According to RPBE//r2SCAN+rVV10, the reaction Al* + F* + H(Me2amd)(g) → Al(Me2amd)* + HF(g) (Me2amd = N,N'-dimethylacetamidinate) at a top Al atom (originally bonded to 3 F and 3 O) on fluorinated α-Al2O3(0001) with 10.2×10¹⁴ F/cm² (rebuilt surface, 1.37 nm² simulation cell) (remark: not checked against measurements; the surface has many rebuilt forms, and lower ones may exist) has a reaction energy of the ligand's uptake of -0.63 eV.